Compound, System, Theory, Remark, Result
non-crystalline SiO2 with free OH at an areal density of 1.4 nm⁻², "etch step (*O)Si(OH)3 + H2O(g) + H2O(g) → *OH + H2O(g) + Si(OH)4(g) (H2O breaking the last Si-O back bond, with a second H2O as the proton's relay; once the site has reacted with 2 H2O), at the Si atom initially coordinated to four O atoms at 1.62, 1.62, 1.63 and 1.64 Å, breaking the 1.64 Å bond, 1.45 nm² supercell", HSE06-D3(BJ)//r2SCAN+rVV10 with a ωB97M-V cluster correction, "not checked against measurements; one patch of a glass that a learned potential made; one site of one small amorphous model; the surface is metastable, as it has a lower form", "co-adsorption energy of both molecules before reaction (negative if bound) -1.16 eV; reaction energy (from the separated reactants to the separated products) 0.94 eV; reaction energy (from the separated reactants to the adsorbed products, before desorption) -0.73 eV; desorption energy of both gaseous products 1.67 eV"
"NH2/NH-terminated β-Si3N4(0001) (6.0 NH2/nm², 6.0 NH/nm²)", "etch step (*N)2(*NH)Si(CH3) + HF(g) + H2O(g) → (*N)2(*NH)SiF + CH4(g) + H2O(g) (HF replacing CH3, with H2O as the proton's relay), lateral cell size: 1.50 nm²", RPBE//r2SCAN+rVV10, not checked against measurements; a proton is already shared or passed in the adsorbed state, co-adsorption energy of both molecules before reaction (negative if bound) -0.64 eV